{"formula": "diamond cubic Si", "sg": "Fd-3m", "case": "C on Si's site next to interstitial N, charge 0, spin 1/2, about C1 symmetry, nucleus: Si with 4 Si at 2.36 to 2.44 Å, 5.74 Å from the atom with the most spin", "xc": "PBEsol on HSE06 geometries", "remark": "the isotropic part lacks core polarization", "isotropic hyperfine constant a(²⁹Si) [MHz]": -59.3, "silicon-29 dipolar hyperfine coupling constant (A∥ − A_iso)/2 [MHz]": -4.40}
{"formula": "4H-SiC", "sg": "P63mc, #186", "case": "Mg_Si-H_i, 4H polytype, charge 0, spin 1/2, on the quasi-cubic site of Si, about C1 symmetry, nucleus: Si with 4 C at 1.86 to 1.91 Å, 1.87 Å from the atom with the most spin", "xc": "DD-PBE0 on HSE06 geometries", "remark": "the isotropic part lacks core polarization", "isotropic hyperfine constant a(²⁹Si) [MHz]": 21.6, "silicon-29 dipolar hyperfine coupling constant (A∥ − A_iso)/2 [MHz]": 0.25}
{"formula": "β-Si3N4", "sg": "P63/m, #176", "case": "point defect H_i, charge 0, spin 1/2, about C3h symmetry, nucleus: Si with 4 N at 1.73 to 1.74 Å, 3.96 Å from the atom with the most spin, mean of 6 alike", "xc": "PBEsol on HSE06 geometries", "remark": "this charge is never the stable one; the isotropic part lacks core polarization", "isotropic hyperfine constant a(²⁹Si) [MHz]": 0.39, "silicon-29 dipolar hyperfine coupling constant (A∥ − A_iso)/2 [MHz]": -0.21}
{"formula": "α-quartz SiO2", "sg": "P3221, #154", "case": "P_Si-Va_Si, charge 0, spin 1/2, about C1 symmetry, nucleus: Si with 4 O at 1.60 to 1.61 Å, 4.16 Å from the atom with the most spin", "xc": "PBEsol on HSE06 geometries", "remark": "the isotropic part lacks core polarization", "isotropic hyperfine constant a(²⁹Si) [MHz]": -1.11, "silicon-29 dipolar hyperfine coupling constant (A∥ − A_iso)/2 [MHz]": -0.27}